Calculated properties

| formula | symmetry | system | functional | result | expt. |
|---|---|---|---|---|---|
| Cu3O4Ti | No. 12 | - | r²SCAN+U with the gap of HSE06, with independent particles | k_film(193 nm) 1.32; 193 nm refractive index (RI) of the film 2.04 | - |
| chalcopyrite ZnSiAs2 | I-42d | - | HSE06, on the structure from r²SCANh | high-frequency dielectric constant (HSE06) 10.21 | electronic permittivity = 10.308 (in the basal plane) |
| ZrRhSb | F-43m | - | r²SCAN with the gap of HSE06, with independent particles | k_film(365 nm) 3.32; 365 nm refractive index (RI) of the film 4.14 | - |
| ordered Ga0.5Al0.5Sb | No. 115 | (211) facet | DFT-r2SCAN | surface energy per unit area 0.69 J/m^2 | - |